First-principles data

O-site vacancy in 1:5 Ga:Zn amorphous oxide (cation atomic ratio) (sample #2 (150 atoms), Fermi level at the CBM, relative to ½O2) was studied in HSE06 (relaxed in HSE06) (remark: a learned potential made the glass; not checked against measurements), where its lowest formation energy plus long-range migration barrier (charge +2) equals 4.46 eV.
Within RPBE + defect scattering theory, off-center F on Si's site in ZrSi2 (space group Cmcm, orthorhombic) (Si (4c), 1NN: Si, 2.60 Å) (remark: not checked against measurements) is found to have a residual resistivity in the dilute limit (averaged over directions) of 36.9 μΩ cm per at.%.